{"compound": "F-43m BN(110) on P63/mmc Ti(0001)", "method": "r2SCAN+rVV10", "remark": "this method missed its lab check", "bulk static dielectric constant of the film material along the film normal": 6.94, "bulk electronic dielectric constant of the film material normal to the interface": 4.47}